Within r2SCAN, TaO(PO4) (Cmcm) is found to have a formation energy of -2.82 eV/atom.